PBEsol at r2SCAN's lattice gives a Mg–H defect pair (Mg_{Sc}–Hᵢ) in cubic scandium(III) oxide (defect charge 0, C1 point symmetry) a H-O bond distance at the defect site of 1.038 Å, a d(H···O) from the defect H to the closest acceptor it faces of 1.563 Å and a Mg-H bond distance at the defect site of 2.033 Å.
HSE06 at r2SCAN's lattice predicts that an Y–H defect pair (Y_{La}–Hᵢ) in hexagonal lanthanum(III) oxide [P-3m1] (defect charge +1, C1 point symmetry) has a H-O bond distance at the defect site of 0.973 Å and a d(H···O) from the defect H to the closest acceptor it faces of 1.944 Å.
PBEsol at r2SCAN's lattice gives a vacancy of Ge next to interstitial H in α-quartz GeO2 [P3121] (charge -3, C1 symmetry) a H–O bond length at the defect (72-site supercell, single k-point) of 1.123 Å and a H···O distance from the defect's H to the nearest acceptor it faces (72-site supercell, single k-point) of 1.339 Å.